DFT results

When IrLa2I2 [P-3m1] is calculated with DFT (r2SCAN), the density ρ is 6.66 g/cc, the formation energy ΔEcp relative to the most competing phases is 54 meV/atom, the cohesive energy of the solid is 4.85 eV per atom and the total DOS at the Fermi energy is 0.64 per eV per atom.
When Th3Sr3F16 [P31m] is calculated with DD-r2SCANH with spin-orbit coupling, the offset of the lowest direct gap above the band gap computed with DD-r²SCANH is 0.00 eV.
We ran derived from HSE06, and from the study of self-trapping (r2SCAN+rVV10, with the carrier's self-interaction removed), with any spin-orbit correction on Ba9As6O25 [P1] and found that its theoretical energy gap, corrected for any spin-orbit coupling, minus the depth of the self-trapped hole (STH) state measured from the VBM is 2.66 eV.
We ran DFT (r2SCAN) on GaOs4Hf3 [Im-3m] and found that its average volume per atom is 16.2 Å³/atom.
We ran DFT (r2SCAN) on a (10-14) slab of VAlO3 [R-3] and found that its γ_surf is 1.72 J/m^2.
When Re2PdZn2TeO14 [P-31c] is calculated with hybrid DFT (HSE06), the theoretical energy gap is 3.56 eV.
When Hf15CuSr16O45F3 [P1] is calculated with DFT (r2SCAN), the ΔHf is -3.59 eV per atom.
We ran r2SCAN+rVV10 on Y4GeSe8 [F-43m] and found that its average volume per atom is 28.5 Å³/atom.
We ran DFT (r2SCAN) on Ni6PtSb [Fm-3m] and found that its average volume per atom is 12.3 Å³/atom.
We ran DFT (r2SCAN) on AlGaNa2O4 [I-4] and found that its average volume per atom is 12.5 Å³/atom.
When ordered OsSb0.5P3.5 [P1] is calculated with DFT (r2SCAN), the high-frequency dielectric constant ε∞ (r2SCAN) is 19.29.
When Ir2Ni29O32 [C2/m] is calculated with r2SCAN+U, the density ρ is 7.31 g/cc and the formation energy ΔEcp relative to the most competing phases is 65 meV/atom.
We ran DFT (r2SCAN) on Ga3Lu [P63/mmc] and found that its net magnetic moment μ is 0.00 μ_B/atom.
When PbB2O4 [Pbcn] is calculated with DFT (r2SCAN), the density ρ is 5.55 g/cc, the formation energy ΔEcp relative to the most competing phases is 25 meV/atom and the cohesive energy of the solid is 6.04 eV per atom. Measurements on PbB2O4 (phase not stated) find a density of 5.598 g/cm³.
We ran r2SCAN+rVV10 on Sn2PbTe4 [R-3m] and found that its net magnetic moment μ is 0.00 μ_B/atom.
When F substituting for O in Al2BeBa2Si3O12 [R3] is calculated with the study of a defect in HSE06 (on r2SCAN's structures), the dopant donor ionisation energy from the conduction-band edge calculated with HSE06 is 1.41 eV, the acceptor transition level of the defect above the valence band maximum (HSE06) is 4.74 eV and the depth of the deepest CTL from the closest band edge (HSE06 hybrid functional) is 1.41 eV.
We ran DFT (r2SCAN) on a (1 0 0) slab of Al2FeMn [I4/mmm] (slab: large) and found that its E_ads(N) from r2SCAN is -1.41 eV, its E_ads(O) from r2SCAN is -1.30 eV and its r²SCAN adsorption energy difference ΔE_N* − ΔE_O* is -0.12 eV.
We ran DFT (r2SCAN) on Li2Ni6O7 [Fm-3m] and found that its average volume per atom is 8.7 Å³/atom.
When MnTiSi [Pnma] is calculated with DFT (r2SCAN), the K0 is 130 GPa.
We ran DFT (r2SCAN) on a (10-10) slab of Pt7Lu6Na [R-3] and found that its γ_surf is 1.22 J/m^2.
We ran r2SCAN+rVV10 on In5AgSe8 [Pmma] and found that its modulus of rigidity (G) is 18 GPa and its E-modulus is 49 GPa.
When Be2Si2C3 [P-4m2] is calculated with DFT (r2SCAN), the density ρ is 2.98 g/cc, the formation energy ΔEcp relative to the most competing phases is 27 meV/atom and the cohesive energy of the solid is 5.95 eV per atom.
We ran r2SCAN+U on V3O5 [P2/c] and found that its K0 is 210 GPa. Measurements on it find a bulk modulus of 269 GPa (single crystal, isothermal, linear PV fit, diamond anvil cell XRD).
When ZrSrTeO6 [P312] is calculated with DFT (r2SCAN), the energy gain on self-trapping of an excess electron is 0.47 eV, the electron polaron level below the CBM is 1.91 eV and the self-trapping energy of a metal- or metalloid-centered electron polaron is 0.47 eV.
When a (1 1 0) slab of cubic perovskite MoBaO3 [Pm-3m] is calculated with DFT (r2SCAN), the γ_surf is 1.40 J/m^2.
When Pt7HgBa16O24 [P-1] (spin-unpolarized) is calculated with hybrid DFT (HSE06), the density ρ is 8.08 g/cc.
We ran the study of a defect in HSE06 (with r2SCAN+rVV10's lattice and size correction) on Cl substituting for S in Y2SeS2 [C2/c] and found that its Cl donor level below the conduction band minimum (HSE06) is 0.12 eV and its depth of the deepest CTL from the closest band edge (HSE06 hybrid functional) is 0.12 eV.
We ran hybrid DFT (HSE06) on Ge2SiS6 [Ibam] and found that its theoretical direct band gap is 2.97 eV, its theoretical band gap including spin-orbit coupling is 2.72 eV, its density ρ is 2.77 g/cc and its formation energy ΔEcp relative to the most competing phases is 75 meV/atom.
When Gd3Si2O8Br [Ima2] is calculated with DFT (r2SCAN), the average volume per atom is 14.2 Å³/atom.
We ran r2SCAN+rVV10 on the Ag interstitial in Cd2TlLiTe4 [Pmn21] (remark: with one Li atom pushed out of its site, may include the filling of a band) and found that its E_bind (single Ag interstitial) is -0.70 eV.
We ran RPBE on a (0 0 1) slab of Al2Ti3Si4 [Amm2] and found that its ΔE_H (RPBE) is 0.24 eV.
We ran DFT (r2SCAN) on Bi7As9O24 [P1] and found that its average volume per atom is 15.8 Å³/atom.